First-principles data

r2SCAN meta-GGA predicts that Ca2Pt9Al16 (space group Immm, no. 71) has a states at the Fermi level of 0.31 per eV per atom.